First-principles data

r2SCAN meta-GGA predicts that triclinic CuAgHPS$_4$ (space group P1, triclinic) has a mean distance from Cu to its 4 nearest neighbours of 2.303 Å. DFT (PBEsol) gives monoclinic CuAg$_3$Cd$_2$Ge$_2$Te$_8$ (space group C2, monoclinic) a mean distance from Cu to its 4 nearest neighbours of 2.551 Å and a mean distance from Ag to its 4 nearest neighbours of 2.716 Å.